formula	space group	system	method	result
tetragonal Sr2Au4AgZn3	P-4m2, no. 115	-	r2SCAN+SOC	density of states within about 0.4 eV of the Fermi level 0.362 states/eV per atom
rhombohedral BaCu2Si	R-3m, no. 166	-	PBEsol	density of states within about 0.4 eV of the Fermi level 0.458 states/eV per atom
orthorhombic SrPdGa4	Cmcm, no. 63	-	PBEsol	density of states within about 0.4 eV of the Fermi level 0.344 states/eV per atom; shear modulus (Hill average) 35.57 GPa; Young's modulus (Hill average) 90.77 GPa; highest zone-centre vibration of the computed cell 232.0 cm⁻¹; Poisson's ratio (Hill average) 0.276; longitudinal speed of sound in a polycrystal 4.095 km/s
tetragonal Mg6CrMnO8	P4/mmm, no. 123	neutral vacant O site (next to 4 Mg and 2 Mn), 32-atom supercell	r2SCAN+rVV10	density of states within about 0.4 eV of the Fermi level 0.120 states/eV per atom; spin polarisation near the Fermi level -25.49 %; net spin moment of the cell 17.26 μB; largest spin moment on one atom 4.176 μB
orthorhombic Sr2Pd3P3	Immm, no. 71	-	PBEsol	density of states within about 0.4 eV of the Fermi level 0.380 states/eV per atom
Ta2W2Se7Te	Pm	-	LDA	density of states within about 0.4 eV of the Fermi level 0.499 states/eV per atom
PdTe2	P-3m1	P substituting for Te, 1 in 18	r2SCAN	density of states within about 0.4 eV of the Fermi level 0.420 states/eV per atom
trigonal TiPt3Te8	P-3m1, no. 164	neutral Ti-on-Pt antisite (site 1 of 2), 36-atom supercell	optPBE-vdW	density of states within about 0.4 eV of the Fermi level 0.573 states/eV per atom